Computed values

DFT-PBEsol predicts that Pt2Lu2La (No. 11) has a density ρ of 11.88 g/cm³ and a total DOS at the Fermi energy of 0.67 per eV per atom.
DFT-r2SCAN gives Co2KTe2 (No. 65) a density ρ of 5.42 g/cm³, an energy relative to competing phases of 86 meV/atom and an atomization energy per atom of 3.34 eV atom⁻¹.
DFT-r2SCAN gives AlCuCoSc (No. 216) a density ρ of 5.62 g/cm³, an atomization energy per atom of 4.46 eV atom⁻¹ and a total DOS at the Fermi energy of 0.441 per eV per atom.
DFT-r2SCAN predicts that LiAuO2 (I4122) has a density ρ of 8.34 g/cm³ and an atomization energy per atom of 3.68 eV atom⁻¹.
DFT-r2SCAN predicts that OsRh2NaO6 (No. 12) has a density ρ of 6.42 g/cm³ and an atomization energy per atom of 4.81 eV atom⁻¹.
DFT-PBE predicts that perovskite InCoO3 (No. 62) has a density ρ of 7.26 g/cm³, an energy relative to competing phases of 115 meV/atom and an atomization energy per atom of 4.53 eV atom⁻¹.
DFT-r2SCAN predicts that TiO2 (No. 122) has a density ρ of 3.64 g/cm³ and an atomization energy per atom of 6.60 eV atom⁻¹. Measurements on TiO2 (phase not stated) find a cohesive energy of 6.45 eV per atom (heats of formation). Measurements on TiO2 (rutile, P42/mnm) find a density of 4.25 g/cm³.
r2SCAN+U predicts that Ba3GaO6B (No. 147) (no spin) has a density ρ of 4.89 g/cm³.
r2SCAN+U predicts that Mn4O3F2 (No. 51) has a density ρ of 4.37 g/cm³.
DFT-r2SCAN gives LuPtAs (F-43m) a density ρ of 11.85 g/cm³, an energy relative to competing phases of 84 meV/atom, an atomization energy per atom of 5.53 eV atom⁻¹ and a total DOS at the Fermi energy of 0.02 per eV per atom.
r2SCAN+U gives RbFeCl4 (I41/a) a density ρ of 2.50 g/cm³.
DFT-r2SCAN gives AlZnGd (No. 186) a density ρ of 6.56 g/cm³, an energy relative to competing phases of 8 meV/atom, an atomization energy per atom of 3.51 eV atom⁻¹ and a total DOS at the Fermi energy of 0.12 per eV per atom.
r2SCAN+rVV10 gives K4SO4Te (No. 156) a density ρ of 2.92 g/cm³, an energy relative to competing phases of 33 meV/atom and an atomization energy per atom of 3.86 eV atom⁻¹.
DFT-r2SCAN gives ZrH (No. 227) a density ρ of 6.04 g/cm³, an energy relative to competing phases of 133 meV/atom, an atomization energy per atom of 4.37 eV atom⁻¹ and a total DOS at the Fermi energy of 0.61 per eV per atom.
DFT-r2SCAN predicts that MgTi2Sn (P42/mmc) has a density ρ of 5.27 g/cm³, an energy relative to competing phases of 98 meV/atom, an atomization energy per atom of 3.78 eV atom⁻¹ and a total DOS at the Fermi energy of 0.77 per eV per atom.
DFT-r2SCAN predicts that ZrPt2F8 (No. 97) has a density ρ of 7.02 g/cm³, an energy relative to competing phases of 161 meV/atom and an atomization energy per atom of 4.52 eV atom⁻¹.